First-principles data

triclinic ordered Ba4.5Ca1.5La2Fe4O15 in P1, triclinic by r2SCAN+U (remark: the magnetic order is undecided) => net magnetization 0.37 Bohr magnetons per atom
tetragonal ordered Ba0.5Sr0.5Ni2V2O8 in I-4c2, tetragonal, (101)-oriented surface by r2SCAN+U => specific surface energy 0.87 J/m^2
monoclinic ordered Ba0.25Sr2.75Fe2O6 in C2/m, monoclinic by DFT-r2SCAN => volume per atom 13.9 Å³/atom
triclinic Sr8Sn7TeO24 in P-1, triclinic by r2SCANh => computed band gap 2.73 eV
triclinic Ca2Lu6Hf2Te15 in P-1, triclinic by DFT-r2SCAN => enthalpy of formation -1.43 eV/atom
triclinic HgTeO3 in P-1, triclinic by DFT-r2SCAN => computed band gap 2.62 eV
hexagonal LiTaW3S8 in P6_3/mmc, hexagonal by DFT-r2SCAN => enthalpy of formation -1.08 eV/atom
rhombohedral Nb3SeS4 in R3m, rhombohedral by DFT-r2SCAN => calculated density 5.15 g/cm^3, formation energy ΔEcp relative to the most competing phases 1 meV atom⁻¹, crystal binding energy relative to isolated atoms 5.47 eV/atom, D(EF) 0.40 per eV per atom
triclinic V7SiO20 in P-1, triclinic by r2SCAN+U => bulk elastic modulus 30 GPa
tetragonal La5InSe4 in I4/m, tetragonal by r2SCAN+rVV10 => calculated density 6.31 g/cm^3, formation energy ΔEcp relative to the most competing phases 25 meV atom⁻¹, crystal binding energy relative to isolated atoms 5.37 eV/atom, D(EF) 0.42 per eV per atom
trigonal Nb10Ge7 in P-31m, trigonal, interstitial O (O_i) by DFT-r2SCAN => binding energy of a single interstitial O atom 1.96 eV, V(host + one O atom) − V(host) 6.1 Å³, difference in total cell magnetic moment (with minus without one interstitial O atom) 0.00 Bohr magnetons
YGe3 in Cmcm, (131) surface by DFT-r2SCAN => E_vac − EF 3.90 eV
orthorhombic V3(PO4)2 in Pca2_1, orthorhombic by r2SCAN+U => enthalpy of formation -2.44 eV/atom
monoclinic Li2Tl3AgIn6Se12 in Cm, monoclinic by r2SCAN+rVV10 => net magnetization 0.00 Bohr magnetons per atom
tetragonal AgHg2InS4 in I-42m, tetragonal by r2SCAN+rVV10 => calculated density 6.27 g/cm^3, formation energy ΔEcp relative to the most competing phases 23 meV atom⁻¹, crystal binding energy relative to isolated atoms 2.83 eV/atom
orthorhombic GaP2O2N3 in Pbam, orthorhombic by DFT-HSE06 => computed minimum direct band gap 4.60 eV, computed electronic band gap Eg with SOC included 4.59 eV
cubic AcO in Fm-3m, cubic by DFT-r2SCAN => rigidity modulus 55 GPa, Young's modulus (Y) 141 GPa
tetragonal CuCd2InS4 in I-42m, tetragonal by DFT-r2SCAN => enthalpy of formation -0.72 eV/atom
Ti2AuB in Cmcm by DFT-r2SCAN => volume per atom 13.7 Å³/atom
TiAl2Si in I4/mmm by DFT-r2SCAN => bulk elastic modulus 125 GPa
orthorhombic LuSI in Pmmn, orthorhombic by DFT-HSE06 => enthalpy of formation -1.97 eV/atom
rhombohedral K6BaTh6F30 in R-3, rhombohedral by DFT-r2SCAN => enthalpy of formation -4.05 eV/atom
hexagonal ThPdIn in P-62m, hexagonal by DFT-r2SCAN => bulk elastic modulus 107 GPa
orthorhombic LiIr3O6 in Pnnm, orthorhombic, (012)-oriented surface by DFT-r2SCAN (remark: perhaps lowered by a distortion) => specific surface energy 1.64 J/m^2
hexagonal ordered Rb0.5Na0.5HoO2 in P-6m2, hexagonal by DFT-PBEsol => volume per atom 15.3 Å³/atom
TaV2Ge2C2 in P-3m1 by DFT-PBEsol => net magnetization 0.00 Bohr magnetons per atom
monoclinic ordered CaHf0.5Zr0.5N2 in P2/m, monoclinic by DFT-HSE06 => computed band gap 1.41 eV
NaCaBiMoO6 in P21 by DFT-r2SCAN => electron polaron level below the CBM 1.47 eV, stabilization energy due to electron self-trapping 0.73 eV, electron self-trapping energy at a metal or metalloid site 0.73 eV
monoclinic LiSr2Mg2ScN4 in P2_1/c, monoclinic by DFT-HSE06 => computed band gap 3.08 eV
orthorhombic Li3B4N4 in Immm, orthorhombic by r2SCAN+rVV10 => net magnetization 0.00 Bohr magnetons per atom
tetragonal Ca2Sc2InO2 in I4/mmm, tetragonal by DFT-r2SCAN => site magnetic moment (max.) 0.24 Bohr magnetons, net magnetization 0.16 T, modulus of the electron spin polarization P(EF) 24 %
monoclinic LiTi5N6 in C2/m, monoclinic by DFT-r2SCAN => rigidity modulus 199 GPa, Young's modulus (Y) 478 GPa